First-principles data

Q: What does RPBE give for the BaAgBi (101̄2) surface (#194)?
A: The adsorption energy of intact N₂ (RPBE) is -0.09 eV.

Task: estimate the RPBE result for the (111) surface of Ni3Si (Pm-3m).
Answer: adsorption energy of intact N₂ (RPBE) -0.19 eV